First-principles data

Within rev-vdW-DF2, CH₂CH₂OH on MeCp-covered Ir(111) (MeCp coverage 1.9 nm⁻²) (simulation cell of 1.61 nm² in the surface plane) is found to have a shortest bond from adsorbate C to surface Ir of 2.12 Å, a shortest bond from adsorbate O to surface Ir of 2.30 Å, a longest C-H bond length within the adsorbate of 1.11 Å, a C-C bond length within the adsorbate of 1.51 Å, a C-O bond length within the adsorbate of 1.46 Å and a O-H bond length within the adsorbate of 0.99 Å.